Ta(NtBu)(NEt2)3 adsorbed on TiN(111), with a full layer of O in the places of the next N, coverage 0.68 per nm², intact by r2SCAN+rVV10 (remark: an idealized termination; a bond of the surface opens) → shortest bond from adsorbate N to surface Ti 2.07 angstrom, largest change in Ta–N bond distance upon adsorption 0.201 angstrom, largest change in C–N bond distance upon adsorption 0.054 angstrom